DFT results

Formula  Space group  Theory  Bulk modulus B_0 [GPa]  lab value
hexagonal Ba3PbN  P6_3/mmc  DFT-r2SCAN  23  -
orthorhombic Rh5GeSi2  Pbam  DFT-r2SCAN  198  -
BaNdInO4  P21/c  DFT-r2SCAN  111  -
Sc3Hf2Si4  P41212  DFT-r2SCAN  119  -
beta-Ni2As2O7  C2/m  r2SCAN+U  134  -
monoclinic ReGe2  C2/m  DFT-r2SCAN  172  -
hexagonal LaAuIn  P-62m  DFT-r2SCAN  78  -
hexagonal Tb6FeBi2  P-62m  r2SCAN+rVV10  59  -
orthorhombic TiWB  Cmcm  DFT-r2SCAN  252  -
cubic Na3Pd  Fm-3m  DFT-r2SCAN  22  -
Bi2MgO4  C2/m  r2SCAN+rVV10  67  -
DyMoB4  Pbam  r2SCAN+rVV10  227  -
L12 Pt3Sn  -  DFT-r2SCAN  222  -
orthorhombic LuRhGe  Pnma  DFT-r2SCAN  138  -
orthorhombic LaDyO3  Pnma  DFT-r2SCAN  148  -
rhombohedral DyMg2Cr3S8  R-3m  r2SCAN+rVV10  80  -
orthorhombic Cu4SnGe  Cmcm  DFT-r2SCAN  119  -
rhombohedral Fe5Cr(PO4)6  R3  r2SCAN+U  157  -
monoclinic Hf6C5O  C2/m  DFT-r2SCAN  242  -
monoclinic CuC6O2NH4  P2_1/c  r2SCAN+rVV10  19  -
monoclinic CoV2Se4  C2/m  DFT-PBEsol  113  -
tetragonal GeSe2  P4_2/nmc  r2SCAN+rVV10  32  -
triclinic Zr6CuO  P-1  r2SCAN+rVV10  117  -
monoclinic LaNi2In2  C2/m  r2SCAN+rVV10  88  -
cubic Mg2Ge3O8  P4_332  DFT-r2SCAN  149  -
KNd(SO4)2  C2/m  DFT-r2SCAN  71  -
zinc-blende InAs  -  r2SCAN+rVV10  60  bulk modulus = 57.9 GPa (zincblende)
Lu8FeGe3O20  P1  DFT-r2SCAN  96  -
Cu2Cd3Cl8  C2/m  r2SCAN+rVV10  31  -
Hf4BN3  R-3m  r2SCAN+rVV10  250  -
TiW15Rh48  Fmm2  DFT-r2SCAN  309  -
SrAu5  P6/mmm  DFT-r2SCAN  103  -